DFT results

At the DFT (r2SCAN) level, Ca3Pd7Al2 intermetallic (R-3m) shows a states at the Fermi level of 0.35 per eV per atom.
According to DFT (r2SCAN), TaVIrPt intermetallic (Pmmm) has a states at the Fermi level of 0.51 per eV per atom.